formula	functional	E_form [eV/atom]	measured
zinc silicate phase II	r2SCAN	-2.2	Zn2SiO4 (willemite, R-3): formation enthalpy -1644 kJ/mol (298 K)